Computed values

r²SCAN gives Au$_2$HfS$_2$Se in #12 (remark: doubtful) a harmonic average of the effective mass of holes over crystal directions of 0.704 m₀.